Calculations on MgHfO3 (#148) (wavelength: 213, thickness: 1200, diameter: 40, bias: 3, gap: HSE06, bands: semilocal) with a photodiode's simulation (drift-diffusion, with HSE06's gap and AMSET on r2SCAN's bands) (remark: for evenly absorbed light, since the calculation absorbs none) yield a photodetector bandwidth of 2.21 GHz and a photodiode saturation current density of 1283.1 A/cm².
With a photodiode's simulation (drift-diffusion, with HSE06's gap and AMSET on r2SCAN's bands), we obtain for Dy3GaS6 (#36) a photodetector bandwidth of 1.65 GHz, a bandwidth × quantum efficiency of 1.65 GHz, a photodiode saturation current density of 165.4 A/cm² and a QE (λ = 355 nm) of 100 %.
Calculations on PbYCuS3 (#62) with a photodiode's simulation (drift-diffusion, with HSE06's gap and AMSET on r2SCAN's bands) yield a photodetector bandwidth of 0.24 GHz, a bandwidth × quantum efficiency of 0.24 GHz, a photodiode saturation current density of 57.4 A/cm² and a QE (λ = 355 nm) of 100 %.
With a photodiode's simulation (drift-diffusion, with HSE06's gap and AMSET on r2SCAN's bands), we obtain for Sn3MoO6 (#15) a photodetector bandwidth of 2.75 GHz, a bandwidth × quantum efficiency of 2.75 GHz and a photodiode saturation current density of 1191.6 A/cm².
With a photodiode's simulation (drift-diffusion, with HSE06's gap and AMSET on r2SCAN's bands), we obtain for Sc2TeO6 (#150) (wavelength: 248, thickness: 2000, diameter: 50, bias: 3, gap: HSE06, bands: semilocal) (remark: for evenly absorbed light, since the calculation absorbs none) a photodetector bandwidth of 0.32 GHz and a photodiode saturation current density of 102.8 A/cm².
Calculations on TlBi3O4Br2 (Amm2) with a photodiode's simulation (drift-diffusion, with HSE06's gap and AMSET on r2SCAN's bands) yield a photodetector bandwidth of 2.19 GHz, a bandwidth × quantum efficiency of 1.51 GHz and a photodiode saturation current density of 2006.7 A/cm².
Calculations on SiSe2 (#122) with a photodiode's simulation (drift-diffusion, with HSE06's gap and AMSET on r2SCAN's bands) yield a photodetector bandwidth of 8.40 GHz, a bandwidth × quantum efficiency of 8.40 GHz, a photodiode saturation current density of 607.1 A/cm² and a QE (λ = 213 nm) of 100 %.
With a photodiode's simulation (drift-diffusion, with HSE06's gap and carriers and r2SCAN+rVV10's spectrum), we obtain for Cd4BeS5 (#82) (remark: for evenly absorbed light, since the calculation absorbs none) a photodetector bandwidth of 10.51 GHz and a photodiode saturation current density of 3550.3 A/cm².
Calculations on KPd2O3 (#166) with a photodiode's simulation (drift-diffusion, with HSE06's gap and AMSET on r2SCAN's bands) yield a photodetector bandwidth of 0.59 GHz, a bandwidth × quantum efficiency of 0.59 GHz, a photodiode saturation current density of 20.2 A/cm² and a QE (λ = 193 nm) of 100 %.
Calculations on Dy3GaO6 (#36) (wavelength: 213, thickness: 1200, diameter: 40, bias: 3, gap: HSE06, bands: semilocal, electron mobility: 50, hole mobility: 2) with a photodiode's simulation (drift-diffusion from r2SCAN and HSE06, with an input set by hand) (remark: with an input set by hand) yield a photodetector bandwidth of 6.65 GHz, a QE (λ = 213 nm) of 99 %, a bandwidth × quantum efficiency of 6.59 GHz and a photodiode saturation current density of 1305.8 A/cm².
Calculations on In6S7 (P21/m) (wavelength: 850, thickness: 600, diameter: 5, bias: 1.2, gap: HSE06, bands: hse06, electron mobility: 2300, hole mobility: 1200) with a photodiode's simulation (drift-diffusion from r2SCAN+rVV10 and HSE06, with an input set by hand) (remark: with an input set by hand) yield a photodetector bandwidth of 65.97 GHz, a QE (λ = 850 nm) of 65 %, a bandwidth × quantum efficiency of 43.03 GHz and a photodiode saturation current density of 49077.1 A/cm².
Calculations on BiSbTe3 (#62) (wavelength: 980, thickness: 1500, diameter: 30, bias: 3, gap: HSE06, bands: hse06, shift: 0.25) with a photodiode's simulation (drift-diffusion from r2SCAN and HSE06, with an input set by hand) (remark: with an input set by hand) yield a photodetector bandwidth of 7.20 GHz, a QE (λ = 980 nm) of 100 %, a bandwidth × quantum efficiency of 7.20 GHz and a photodiode saturation current density of 2749.4 A/cm².